Calculated properties

Within PBEsol ΔSCF on r2SCAN+rVV10 geometries, a C atom (in C8H21HfO4; bonded to 2 H, O and C; C-O 1.45 Å, C-C 1.51 Å) of reacted Hf(OEt)4 (turned into C8H21HfO4 (with H from the slab, on O)) on α-cristobalite SiO2(101) with 4.9 single silanols per nm² (coverage 0.61 per nm²) (remark: not checked against measurements; other products may be lower) is found to have a core-level C 1s binding-energy shift (relative to C bonded to 2 H, O and C in gaseous Hf(OEt)4) of 0.21 eV.